DFT results

Q: What does r²SCAN give for Hf2AsP(11-20) surface [P63/mmc] (d_slab = 5.5 Å)?
A: The work function is 4.01 eV.

Q: What does PBEsol give for MgPb2S2Se(10-10) surface [P-3m1] (d_slab = 14.0 Å)?
A: The ionization energy is 4.69 eV.

Task: estimate the N12 result for a Zn-on-Li substitution (site 2 of 3) in Li5HF4 [R-3m] (1/20 substitution) (remark: doubtful: it includes the strain energy of another functional's geometry).
Answer: substitution energy 3.81 eV

Task: estimate the LDA result for Zr5AgIn3 [P63/mcm].
Answer: density of states within about 0.4 eV of the Fermi level 0.934 states/eV per atom